Simulation summary

## amorphous In-Ga-Zn oxide (In:Ga:Zn = 1:3:2), O atom (neighbours Ga at 1.81 Å (which has 4 O), Ga at 1.82 Å (4 O), Zn at 2.30 Å (5 O); 2.85 Å from the defect) at interstitial H (charge -1; as H on metal; nearest metals Zn at 1.7 Å, Zn at 2.1 Å, Ga at 2.5 Å, In at 3.2 Å and Zn at 3.4 Å)
HSE06 on r2SCAN geometries results
remark: such values missed their lab check; a learned potential made the glass; usually not the lowest form at this charge
C_Q(¹⁷O): 4.58 MHz
quadrupole asymmetry parameter η: 0.88

## low-density non-crystalline InGaZnO4 (mass density 4.75 g/cm³), O atom (bonded to 3 In; 3.43 Å from the defect) at an O vacancy holding one H (charge -1; as H on metal; the missing O was bonded to 3 In; nearest metals In at 2.0 Å, In at 2.2 Å, In at 2.3 Å, Ga at 3.2 Å and Zn at 3.6 Å)
HSE06 on r2SCAN geometries results
remark: such values missed their lab check; a learned potential made the glass; it may ionize in a larger cell; metals trap two of the electrons, and in HSE06 such forms are almost never as stable as charge +1
C_Q(¹⁷O): 5.65 MHz

## amorphous indium gallium zinc oxide with an atomic ratio of In:Ga:Zn = 5:1:6, O atom (bonded to 2 In and 1 Zn; 3.73 Å from the defect) at interstitial H (charge -1; as a hydroxyl; nearest metals In at 2.5 Å, In at 2.6 Å, Zn at 2.6 Å, Zn at 2.7 Å and In at 2.9 Å)
DFT-r2SCAN results
remark: such values missed their lab check; a learned potential made the glass; it may ionize in a larger cell; metals trap two of the electrons, and in HSE06 such forms are almost never as stable as charge +1; includes a lasting rearrangement of the glass
C_Q(¹⁷O): 3.40 MHz
quadrupole asymmetry parameter η: 0.34

## amorphous indium gallium zinc oxide with an atomic ratio of In:Ga:Zn = 1:3:6, O atom (of a hydroxyl; neighbours Ga at 1.89 Å (which has 3 O), Ga at 1.95 Å (4 O); H at 0.988 Å; 0.99 Å from the defect) at an O vacancy holding two H (charge +2; as one H on metal and a hydroxyl; the missing O was bonded to 1 Ga and 3 Zn; nearest metals Ga at 1.7 Å, Zn at 2.0 Å, Zn at 2.1 Å, Zn at 2.4 Å and Ga at 3.3 Å)
LAK on r2SCAN geometries results
remark: such values missed their lab check; a learned potential made the glass; includes a lasting rearrangement of the glass
C_Q(¹⁷O): 6.85 MHz
quadrupole asymmetry parameter η: 0.51

## amorphous indium gallium zinc oxide with an atomic ratio of In:Ga:Zn = 4:2:3, O atom (bonded to 1 In and 2 Ga at 1.84 to 2.20 Å), defect-free, melt-quenched sample 3
HSE06 on r2SCAN geometries results
remark: such values missed their lab check; a learned potential made the glass
C_Q(¹⁷O): 5.17 MHz